Simulation summary

Si dangling bond (backed by three O) with B in place of the Si near the interface of SiO2 on Si(001) (model 2), 2.6 Å into the amorphous SiO2 from interface 1 / HSE06 (remark: one site in one model; not checked against measurements) / passivation reaction energy (negative if exothermic) exchanging atoms with α-rhombohedral B and Si (Fermi level at mid-gap of Si): -1.58 eV